Calculated properties

(110) Al₃CuNi₂ surface (space group #123), 4.1 Å thick film / LDA / work function Φ: 4.86 eV
(101) AlGa₂Ir₃ surface (space group #123), 8.6 Å thick film / HSEsol / work function Φ: 4.17 eV
(0001) Pt₃U surface (space group #194), 9.9 Å thick film / LDA / work function Φ: 4.61 eV
(10-11) dititanium nitride surface (space group #162), 12.9 Å thick film / GGA-PBEsol / work function Φ: 3.03 eV